Computed values

GGA-PBEsol run on Li₂NbVO₆ in #146 (remark: doubtful) finished: mean electron effective mass = 3.35 m_e
GGA-PBEsol run on ScAl₂BAs₄ in #156 finished: mean electron effective mass = 0.15 m_e
GGA-PBEsol run on NaH₂P₃O₉ in #2 finished: mean electron effective mass = 0.58 m_e
mBJ run on Mg2HfSnO6 in P4/mmm finished: mean electron effective mass = 0.39 m_e